{"compound": "lone Al adatom on an Zn-doped Al(111) surface (1/4 of top-layer sites substituted)", "method": "r²SCAN+rVV10", "remark": "the added element's arrangement is assumed", "distance to the nearest Al atom (at the easiest hop's saddle) [Å]": 2.59, "height above the clean surface's outermost atom (at the easiest hop's saddle) [Å]": 2.00, "magnitude of its Hirshfeld spin moment (at the easiest hop's saddle) [μB]": 0.00}